First-principles data

1. adsorbed cyclo-C(CH₂CH₂)CHCHCHCHCH on the (10-15) surface of ruthenium: optB88-vdW//rev-vdW-DF2 (remark: the same calculation in rev-vdW-DF2 missed its lab check) formation energy relative to CH₄(g) and H₂(g) 5.15 eV
2. beta-trisilicon tetranitride, substitutional Mg on the Si site (Mg_Si), charge -1, spin 1/2, about Cs symmetry, nucleus: Si with 4 N at 1.64 to 1.77 Å, 3.52 Å from the atom with the most spin, mean of 2 alike: HSE06 (remark: the isotropic part lacks core polarization) ²⁹Si principal hyperfine coupling constant (smallest in magnitude) 2.58 MHz, intermediate-magnitude principal value of the ²⁹Si hyperfine tensor 3.70 MHz, largest-magnitude principal component of A(²⁹Si) 3.79 MHz
3. Zn/Zr co-substituted wurtzite GaN with cation-site fractions of 4.17% Zn and 4.17% Zr, stress-free, one quasi-random Ga44Zn2Zr2N48 cell: r2SCAN+rVV10 mean Born effective charge of Ga, ⊥ c 2.66 e, mean Z*_zz of Ga (z ∥ c) 2.79 e, mean Born effective charge of Zn, ⊥ c 1.90 e, mean Z*_zz of Zn (z ∥ c) 1.99 e, mean Born effective charge of Zr, ⊥ c 3.70 e, mean Z*_zz of Zr (z ∥ c) 4.27 e
4. ZrO₂ in non-crystalline form, reaction Zr-O + H2O → Zr-OH + H-O of one molecule with one Zr-O bond, at one 2.05 Å bond picked as typical, with the attacked Zr bonded to 6 O, and the leaving O to 3 Zr at angles of 99° and 125° to the bond, at the transition state: r2SCAN+rVV10 (remark: a learned potential made the glass; other bonds change too; the attacked bond doesn't fully break) wavenumber of the imaginary mode with the remaining glass immobilised 340 cm⁻¹, Zr–O distance (attacked atom to leaving atom) 2.09 Å, Zr(attacked)–O(molecule) distance 2.86 Å, d(O_molecule–H_transferred) 1.23 Å, distance between the leaving-group oxygen and the transferring hydrogen 1.19 Å
5. gaseous CrO2(NH2)2, name: diamidodioxochromium: binary-encounter-Bethe (BEB) theory on Hartree-Fock orbitals with an ωB97M-V threshold (remark: not checked against measurements; its ionization threshold is unsure; Hartree-Fock's electronic state may differ from DFT's; a structure keeps a stray imaginary mode) total cross section for ionization by electron impact at 70 eV 10.0 Å², total cross section for ionization by electron impact at 100 eV 10.3 Å², total cross section for ionization by electron impact at 200 eV 8.86 Å², total cross section for ionization by electron impact at 500 eV 5.58 Å², total cross section for ionization by electron impact at 1000 eV 3.48 Å²
6. gaseous BaH2⁺, doublet, rearranged, cation of: barium dihydride: ωB97X-D3(BJ) minimum Ba-H distance 3.074 Å, hydrogen–barium–hydrogen angle 14 deg
7. dissociation of H from adsorbed BHOC(CF₃)(CHC(CF₃)(O)), leaving BOC(CF₃)(CHC(CF₃)(O))* with H* also adsorbed, at Ir(111): harmonic transition-state theory on optB88-vdW//rev-vdW-DF2 (remark: the same calculation in rev-vdW-DF2 missed its lab check on barriers; the barrier may be too low, as DFT didn't follow the whole path) log10 k_fwd (s⁻¹) at 200 °C 9.8, log10 k_fwd (s⁻¹) at 300 °C 10.3, log10 k_fwd (s⁻¹) at 400 °C 10.6, log10 of the reverse rate coefficient in s⁻¹ per surface site at 300 °C, for unit coverages of the reacting species 5.8
8. the gas-phase dissociative electron attachment e⁻ + Al(acac)2 → Al(acac) + acac⁻, acac: acetylacetonato: PBE0-D3(BJ)//ωB97X-D3(BJ) (remark: not checked against measurements) 0 K thermochemical threshold energy 2.09 eV
9. Zn on Hf's site near the interface of amorphous HfO2 on amorphous InGaZn4O7, 1.0 Å into the amorphous HfO2 from interface 1, at a site bonded to 5 O: HSE06 (remark: one site in one model) total spin magnetic moment (q = 0) 0.00 μ_B, shortest bond length of the Zn atom, to O, charge state 0 1.895 Å, net atomic charge on the Zn atom from IAO population analysis, charge state 0 1.50 e
10. free pair of neutral niobium and platinum atoms, lowest electronic state found, spin-unrestricted: scalar-relativistic Hartree-Fock (remark: unlike r2SCAN's) excess of α over β electrons at an interatomic distance of 0.35 Å 3, excess of α over β electrons at an interatomic distance of 0.45 Å 5, excess of α over β electrons at an interatomic distance of 0.7 Å 5
11. HfRhSi (Pnma), r2SCAN structure, axes b < a < c: r2SCAN + Boltzmann transport with a constant mean free path (remark: this method missed its lab check; a component's sign depends on the scattering that is assumed; the bands' parts of the mean Hall coefficient nearly cancel, so unequal scattering could change even its sign) ordinary R_H (B ∥ a, B → 0, 295 K) -0.924 ×10⁻¹⁰ m³/C, ordinary Hall coefficient for B ∥ b and ω_cτ ≪ 1 at 295 K (R_H < 0 for electrons) 2.12 ×10⁻¹⁰ m³/C, low-field ordinary Hall coefficient R_H at 295 K for B ∥ c 0.979 ×10⁻¹⁰ m³/C, ordinary Hall effect (OHE) coefficient averaged over orientations at 295 K (weak field, negative for electrons) 0.724 ×10⁻¹⁰ m³/C
12. single Ru atom on free-standing ML 1H-WS₂ with one empty S column, where it lands, in a periodic sheet of 79 atoms: r2SCAN+rVV10 highest occupied level relative to vacuum on the atom side -5.18 eV, LUMO energy referenced to vacuum at the atom-bearing face -4.27 eV
13. HfZrO₄ (hafnium zirconate) (#4), substitutional W on the Zr site (W_Zr), an ordered alloy: r2SCAN with HSE06 band edges zero-phonon transition energy for hole capture by the q = +1 defect 3.05 eV, d_FC (hole capture, initial charge state +1) 0.89 eV, mean phonon energy E_ph for capture of a hole by the +1 charge state 74 meV, lower bound on the Huang–Rhys factor S for hole capture in charge state +1 11.9, classical energy barrier for hole capture by multiphonon emission at charge +1 1.32 eV, PL band width W(300 K) for hole capture by the +1 state 0.64 eV
14. ClF₃ on a distorted clean cubic TaN(100) surface, coverage 0.65 per nm², reacted: split into Cl (on Ta) and 3 × F (on Ta), 3 Cl-F bonds opened: rev-vdW-DF2 (remark: the same calculation in r2SCAN+rVV10 missed its lab check; the thin slab distorts; the surface is metastable, as it has a lower form) reactive adsorption energy from the gas (negative if exothermic) -14.55 eV
15. B2 ruthenium monoaluminide (#221), substitutional Fe on the Ru site (Fe_Ru): r2SCAN (remark: not checked against measurements) triply degenerate eigenvalue of the elastic dipole tensor (> 0 for dilatation of the crystal) 0.6 eV
16. GaSb (gallium(III) antimonide), substitutional H on the Sb site (H_Sb), in the growth that favours it most, with chemical potentials relative to the elements of -0.71 eV for H and -0.42 eV for Sb: r2SCAN+rVV10 with HSE06 band edges (remark: an unsure finite-size correction; not checked against measurements) formation energy (charge +2, Fermi level at VBM) 3.08 eV, formation energy (charge 0, Fermi level at VBM) 3.23 eV, formation energy (charge -1, Fermi level at VBM) 3.80 eV, formation energy (charge -2, Fermi level at VBM) 3.97 eV, formation energy (charge -4, Fermi level at VBM) 6.28 eV, formation energy (E_F = E_g/2) 3.09 eV